Computed values

According to RPBE, Cl at the Σ27 (115)[1-10] symmetric tilt grain boundary in fcc Cu (one solute atom per 1.00 nm²) (remark: the same calculation in r2SCAN missed its lab check) has an E_seg at the most favorable segregation site, relative to a substitutional site in bulk Cu (negative if bound) of -0.44 eV.